Simulation summary

Task: estimate the r2SCAN+rVV10 result for HBr adsorbed on fluorinated wurtzite ZnO(0001), with 5.6 bridging F per nm² (coverage 0.92 per nm², reacted: split into Br (on Zn) and H (on O), 1 Br-H bond opened) (remark: not checked against measurements; the slab has an unscreened polarization field).
Answer: reactive adsorption energy from the gas (negative if exothermic) -1.69 eV

Task: estimate the ωB97M-V//r2SCAN+rVV10 result for CF2 adsorbed on α-quartz SiO2(10-10) with 7.6 vicinal silanols per nm² (coverage 0.76 per nm², reacted: CHOF2 (with OH from the surface, on Si)) (remark: the same calculation in r2SCAN+rVV10 missed its lab check; other products may be lower).
Answer: reactive adsorption energy from the gas (negative if exothermic) -1.00 eV

Task: estimate the r2SCAN+rVV10 result for SiHCl3 on fluorinated bixbyite Y2O3(111) (3.1 bridging F/nm²) (coverage 0.52 per nm², reacted: split into SiHCl2 (on O and Y) and Cl (on Y), 1 Si-Cl bond opened) (remark: not checked against measurements; other products may be lower).
Answer: reactive adsorption energy from the gas (negative if exothermic) -3.20 eV

Task: estimate the HSE06-D3//r2SCAN+rVV10 result for SiH2I2 on GaN(0001) with the top Ga atoms 75% OH- and 25% H2O-covered (coverage 0.95 per nm², reacted: split into SiOH3I (with OH from the surface, unbound) and I (on Ga), 1 I-Si bond opened) (remark: not checked against measurements; the slab has an unscreened polarization field; the surface is metastable, as it has a lower form; other products may be lower).
Answer: reactive adsorption energy from the gas (negative if exothermic) -1.95 eV

Task: estimate the ωB97M-V//r2SCAN+rVV10 result for Pt(MeCp)Me3 adsorbed on bare β-Si3N4(0001) (coverage 0.67 per nm², reacted: split into PtC9H15 (on N and Si) and H (on N), 3 Pt-C and 1 C-H bonds opened) (remark: not checked against measurements; the surface is metastable, as it has a lower form; other products may be lower).
Answer: reactive adsorption energy from the gas (negative if exothermic) -7.48 eV